ZnCu2I2Cl4 (P2, #3) by r²SCAN+rVV10 → E_f -0.62 eV atom⁻¹
PdPS (palladium phosphide sulfide) (P213, #198) by r2SCAN → E_f -0.43 eV atom⁻¹
B4C (Cm) by r2SCAN → E_f -0.13 eV atom⁻¹ [observed: B4C (R-3m): formation enthalpy -17.1 kcal/mol (298 K)]
2H-cadmium(II) iodide by r²SCAN+D4 → E_f -0.72 eV atom⁻¹ [observed: formation enthalpy -48 kcal/mol (CdI2 type, 298 K)]
HgGa2Te2Cl4 (P2/m) by optB86b-vdW → E_f -0.82 eV atom⁻¹
AuNaAs2I8 (C2, #5) by r2SCAN → E_f -0.36 eV atom⁻¹
SnPbCs2Br6 (Fm-3m, #225) by r²SCAN+rVV10 → E_f -1.40 eV atom⁻¹
BeReB4 (P-6m2, #187) by r2SCAN → E_f -0.15 eV atom⁻¹
W2BaP2 (Amm2, #38) by PBE → E_f -0.56 eV atom⁻¹
Tl2Se (thallous selenide) (I422, #97) by r²SCAN+rVV10 → E_f -0.41 eV atom⁻¹ [observed: Tl2Se (phase not stated): formation enthalpy -94.1 kJ/mol (298.15 K)]
Th3GaSe3 (Pm-3m, #221) by r²SCAN+rVV10 → E_f -1.52 eV atom⁻¹
Tl2YSr (Fm-3m, #225) by PBEsol → E_f -0.41 eV atom⁻¹
half-Heusler TiNiGe (F-43m) by r2SCAN → E_f -0.75 eV atom⁻¹
La3Ag3Sb4 (I-43d) by r2SCAN → E_f -0.90 eV atom⁻¹
ScMgIn4 (P4/mmm) by PBE → E_f -0.23 eV atom⁻¹
NiScSi3 (Cmmm, #65) by r2SCAN → E_f -0.64 eV atom⁻¹
ThBeB2O6 (Pca21, #29), spin-restricted by r2SCAN → E_f -3.11 eV atom⁻¹
Pr2NaBr6 (P-3, #147) by r²SCAN+rVV10 → E_f -1.99 eV atom⁻¹
Al2GeC2 (P-3m1, #164) by r2SCAN → E_f 0.47 eV atom⁻¹
Ba2B3S6Br (P-1, #2) by HSE06 → E_f -1.24 eV atom⁻¹
CuLaH3 (Pm-3m, #221) by r2SCAN → E_f -0.32 eV atom⁻¹
Cs3Cl2 (R-3m, #166) by rev-vdW-DF2 → E_f -1.68 eV atom⁻¹
Cs2NbSCl5 (I4mm) by r²SCAN+rVV10 → E_f -1.94 eV atom⁻¹
PtBaCl5 (P-4m2, #115) by r²SCAN+D3 → E_f -1.58 eV atom⁻¹
Nb6PtCu (Pm-3) by r2SCAN → E_f -0.21 eV atom⁻¹
ScS2CN (P21/m, #11) by r²SCAN+rVV10 → E_f -0.94 eV atom⁻¹
stannite Cu2HgSnSe4 (I-42m) by HSE06 → E_f -0.39 eV atom⁻¹
FeMgCaH6 (F-43m, #216) by PBE → E_f -0.40 eV atom⁻¹
Hf3TcNi2Sb3 (P3m1) by r2SCAN → E_f -0.56 eV atom⁻¹
GaLiCs2As2 (Pmm2, #25) by r2SCAN → E_f -0.61 eV atom⁻¹
β-lead monoxide by r2SCAN → E_f -1.24 eV atom⁻¹ [observed: formation enthalpy -52.07 kcal/mol (yellow, orthorhombic, 298 K)]
Pt3BaP4 (P6/mmm, #191) by r2SCAN → E_f -0.74 eV atom⁻¹